Q: What does PET-OMat-S (machine-learned potential) give for a neutral Ge-on-Sn antisite (site 2 of 2) in SnGe3 (space group P3m1) (32-atom cell, Sn-rich)?
A: The defect formation enthalpy ΔH<sub>f</sub> is -0.14 eV.

Q: What does DFT-PBEsol give for a neutral aluminum vacancy in hercynite (iron aluminate) (28-atom cell, from the pure elements) (remark: doubtful)?
A: The defect formation enthalpy ΔH<sub>f</sub> is 4.26 eV.

Task: estimate the DFT-r2SCAN result for a neutral gallium vacancy (site 4 of 5) in triclinic InGa<sub>5</sub>As<sub>6</sub> (space group P1, triclinic) (24-atom cell, from the pure elements).
Answer: defect formation enthalpy ΔH<sub>f</sub> 3.47 eV

Q: What does PET-OMAD-S (machine-learned potential) give for a neutral selenium vacancy in hexagonal NbWSe<sub>2</sub>Te<sub>2</sub> (space group P-6m2, hexagonal) (24-atom cell, from the pure elements) (remark: doubtful: it includes the strain energy of another functional's geometry)?
A: The defect formation enthalpy ΔH<sub>f</sub> is 2.83 eV.

Task: estimate the MACE-MPA-0+D3(BJ) (machine-learned potential) result for a neutral oxygen vacancy (site 6 of 6) in orthorhombic ordered Hf<sub>0.75</sub>Zr<sub>0.25</sub>O<sub>2</sub> (space group Pmm2, orthorhombic) (24-atom cell, from the pure elements).
Answer: defect formation enthalpy ΔH<sub>f</sub> 5.85 eV

Task: estimate the MACE-MPA-0 (machine-learned potential) result for a neutral chromium vacancy in spinel iron chromium sulfide (28-atom cell, from the pure elements).
Answer: defect formation enthalpy ΔH<sub>f</sub> 2.02 eV

Q: What does optB88-vdW give for neutral antisite calcium on the copper sublattice in tetragonal CaCuO<sub>2</sub> (space group P4/mmm, tetragonal) (32-atom cell, from the pure elements) (remark: doubtful: it includes the strain energy of another functional's geometry)?
A: The defect formation enthalpy ΔH<sub>f</sub> is -2.47 eV.

Q: What does DFT (LDA) give for neutral antisite gallium on the aluminum sublattice in rhombohedral Ga<sub>5</sub>AlAs<sub>6</sub> (space group R3, rhombohedral) (48-atom cell, from the pure elements) (remark: doubtful: it includes the strain energy of another functional's geometry)?
A: The defect formation enthalpy ΔH<sub>f</sub> is 0.34 eV.

Q: What does DFT-PBE give for a neutral native nickel interstitial in orthorhombic PdNiGe<sub>2</sub> (space group Pmn2<sub>1</sub>, orthorhombic) (32-atom cell, from the pure elements) (remark: doubtful: it includes the strain energy of another functional's geometry)?
A: The defect formation enthalpy ΔH<sub>f</sub> is 0.95 eV.

Q: What does PBE+D3(BJ) give for a neutral native gallium interstitial in trigonal Ga<sub>4</sub>TeSe<sub>2</sub>S (space group P3m1, trigonal) (32-atom cell, from the pure elements) (remark: doubtful)?
A: The defect formation enthalpy ΔH<sub>f</sub> is 1.24 eV.

Q: What does PET-OMat-S (machine-learned potential) give for a neutral nitrogen vacancy (next to 4 Hf and 2 Zr) in tetragonal ordered Hf<sub>0.5</sub>Zr<sub>0.5</sub>N (space group P4/mmm, tetragonal) (under -0.8% of biaxial strain in the (001) plane, 32-atom cell, from the pure elements)?
A: The defect formation enthalpy ΔH<sub>f</sub> is 3.41 eV.

Q: What does PBE+D3(BJ) give for neutral antisite sulfur on the selenium sublattice (site 4 of 4) in trigonal WSSe (space group P3m1, trigonal) (36-atom cell, from the pure elements)?
A: The defect formation enthalpy ΔH<sub>f</sub> is -0.65 eV.

Q: What does PET-MAD-S 1.6 (machine-learned potential) give for a neutral copper vacancy in rhombohedral Au<sub>6</sub>Cu (space group R-3m, rhombohedral) (28-atom cell, Cu-rich)?
A: The defect formation enthalpy ΔH<sub>f</sub> is 0.59 eV.

Q: What does PET-OMat-S+D3(BJ) (machine-learned potential) give for neutral antisite indium on the arsenic sublattice (next to 2 Al and 2 Ga) in orthorhombic In<sub>2</sub>GaAlAs<sub>4</sub> (space group Pmm2, orthorhombic) (32-atom cell, from the pure elements)?
A: The defect formation enthalpy ΔH<sub>f</sub> is 2.56 eV.

Q: What does SevenNet-0 (machine-learned potential) give for a neutral magnesium vacancy in h-magnesium oxide (32-atom cell, O-rich)?
A: The defect formation enthalpy ΔH<sub>f</sub> is 2.42 eV.

Q: What does MACE-MPA-0 (machine-learned potential) give for a neutral O vacancy (4-fold site) in HgZnO2 (space group P3m1) (36-atom cell, from the pure elements)?
A: The defect formation enthalpy ΔH<sub>f</sub> is 2.34 eV.

Q: What does DFT-r2SCAN give for a neutral oxygen vacancy (site 2 of 6) in trigonal MgZn<sub>5</sub>O<sub>6</sub> (space group P3m1, trigonal) (36-atom cell, from the pure elements) (remark: doubtful: it includes the strain energy of another functional's geometry)?
A: The defect formation enthalpy ΔH<sub>f</sub> is 4.21 eV.

Q: What does PET-OMat-S (machine-learned potential) give for a neutral Ir-on-Si antisite (next to 6 Ir and 3 Ti) in Ti3Ir3GeSi2 (space group P3) (27-atom cell, from the pure elements)?
A: The defect formation enthalpy ΔH<sub>f</sub> is 1.25 eV.

Q: What does DFT-PBEsol give for a neutral phosphorus vacancy in tetragonal BaRu<sub>2</sub>P<sub>2</sub> (space group I4/mmm, tetragonal) (25-atom cell, from the pure elements)?
A: The defect formation enthalpy ΔH<sub>f</sub> is 4.98 eV.

Task: estimate the DFT (LDA) result for a neutral phosphorus vacancy in rhombohedral B<sub>2</sub>NP (space group R3m, rhombohedral) (52-atom cell, from the pure elements) (remark: doubtful: it includes the strain energy of another functional's geometry).
Answer: defect formation enthalpy ΔH<sub>f</sub> 3.12 eV

Q: What does DFT (LDA) give for a neutral silicon vacancy (next to 1 Ge and 3 Si) in orthorhombic ordered Ge<sub>0.25</sub>Si<sub>0.75</sub> (space group Pmn2<sub>1</sub>, orthorhombic) (32-atom cell, Si-rich)?
A: The defect formation enthalpy ΔH<sub>f</sub> is 3.61 eV.

Q: What does PBE+D3 give for a neutral indium vacancy in cubic ordered In<sub>0.75</sub>Ga<sub>0.25</sub>As (space group P-43m, cubic) (32-atom cell, from the pure elements) (remark: doubtful: it includes the strain energy of another functional's geometry)?
A: The defect formation enthalpy ΔH<sub>f</sub> is 3.45 eV.

Task: estimate the DFT-PBE result for neutral antisite gallium on the phosphorus sublattice in orthorhombic InGaPAs (space group I2<sub>1</sub>2<sub>1</sub>2<sub>1</sub>, orthorhombic) (32-atom cell, from the pure elements).
Answer: defect formation enthalpy ΔH<sub>f</sub> 1.74 eV

Task: estimate the PET-MAD-S 1.6 (machine-learned potential) result for a neutral Ti vacancy in HfZr2TiN4 (space group R3m) (32-atom cell, from the pure elements).
Answer: defect formation enthalpy ΔH<sub>f</sub> 2.89 eV